Compound; Case; Functional; Remark; Arrhenius activation energy at 250 °C, relative to the adsorbed state [eV]; log10 of the surface reaction rate constant relative to the adsorbed state, k in s⁻¹, T = 250 °C; log10(k_rev/s⁻¹) at 250 °C; kB T² d ln k_des/dT for the gaseous product at 250 °C [eV]; Common logarithm of k_des in s⁻¹ for the volatile product at 250 °C; log10 of the reaction probability per impingement at T = 250 °C
amorphous SiO2 with 4.1×10¹⁴ OH/cm²; "reaction C3H9Si* + NH3 → C3H11NSi + H* at a full inhibitor layer of (dimethylamino)trimethylsilane (bound by SiMe3(NMe2) + H* → SiC3H9* + C2H7N; 2.8 per nm²), 1.45 nm² periodic slab, gas held at 10 Pa"; transition-state theory on rev-vdW-DF2//r2SCAN+rVV10; "r2SCAN+rVV10 missed its lab check on layers' densities and losses; one patch of a glass that a learned potential made; the slab has a lower form"; 1.18; -0.8; 4.1; 0.76; 10.9; -14.1